DFT results

When chalcopyrite NaPN2 (I-42d, no. 122) is calculated with r2SCAN meta-GGA, the calculated band-gap energy is 5.3 eV.
We ran PET-OMAD-S+D3(BJ) (machine-learned potential) on monoclinic Si2Se3S (Cm, no. 8) and found that its compression modulus is 19 GPa.
We ran PBE+D3(BJ) on the I_Se defect (site 2 of 3) in trigonal In3GaSe3S (P3m1, no. 156) (sublattice concentration 1/12) (remark: doubtful: the moment doesn't fit the electron count, so bands are partly filled on this k-mesh) and found that its calculated largest energy gap near the Fermi level is 0.338 eV and its calculated energy separation between the highest filled and lowest empty states is 0.000 eV.
We ran HSE06@PBE on an atomically thin sheet of trigonal ZnI2O6 (P3, no. 143) (thickness 1 layer) (remark: doubtful) and found that its conduction band minimum below the vacuum level is 1.4 eV.
When NiAs-type IrSn(10-10) surface (P63/mmc, no. 194) (13.8 Å thick film) is calculated with DFT-LDA, the density of states N(E) averaged over approximately EF ± 0.2 eV is 0.461 states/eV per atom.
When the (11-20) surface of Li2F (P-3m1) (7.2 Å film) is calculated with GGA-PBEsol, the electron work function is 2.0 eV.
When trigonal Ta2SeS3 (P3m1, no. 156) is calculated with DFT-LDA, the density of states N(E) averaged over approximately EF ± 0.4 eV is 0.465 states/eV per atom.
We ran HSE06 hybrid DFT on the P_Se defect (site 4 of 5) in a sheet of Sn3SSe5 (sublattice concentration 1/15) and found that its calculated largest energy gap near the Fermi level is 0.931 eV, its calculated energy separation between the highest filled and lowest empty states is 0.278 eV and its maximum spin magnetic moment on a single atom is 0.195 μB.
We ran GGA-PBEsol on an atomically thin sheet of Bi2Br5Cl (remark: doubtful) and found that its conduction band minimum below the vacuum level is 4.3 eV.
When an atomically thin sheet of sudovikovite (platinum diselenide) (2-layer slab) is calculated with rVV10, the average nearest-neighbor distance ⟨dNN⟩ is 2.567 Å, the z_max − z_min of the atomic positions is 8.015 Å and the mean interlayer distance is 5.326 Å.
We ran PBE+D3(BJ) on Na substituting for Mg in MgCd2ZnSe4 (I-4) (1 in 4) (remark: doubtful: it includes the strain energy of another functional's geometry) and found that its energy of substitution is 1.9 eV.
We ran GGA-PBE on the (100) surface of Cu2Sb-type MnAlGe (P4/nmm) (7.8 Å film) and found that its surface energy is 1.4 J/m2.
When tetragonal BaFe2PAs (I4mm, no. 107) is calculated with GGA-PBEsol, the enthalpy of formation is -0.8 eV atom⁻¹.
We ran PET-OMat-S (machine-learned potential) on As substituting for Si (site 2 of 2) in R8 Si (R-3) (1 in 32) and found that its energy of substitution is 0.1 eV.
When cubic In4SbAs3 (P-43m, no. 215) is calculated with CHGNet 0.3.0 (machine-learned potential), the V/N is 31 Å³ per atom.
When rhombohedral Si3GeO8 (R-3, no. 148) is calculated with GGA-PBEsol, the lattice parameter a is 6.467 Å and the length of lattice vector c is 7.642 Å.